First-principles data

* RuO2(100) [P4_2/mnm]/CaTiO3(001) [Pnma] junction: r2SCAN+rVV10 shortest distance across 1.91 Å, interface dipole 1.27 eV
* NbSi2(0001) [P6_222]/BaSiO3(001) [P2_12_12_1] junction: r2SCAN+rVV10 shortest distance across 1.90 Å, interface dipole 2.95 eV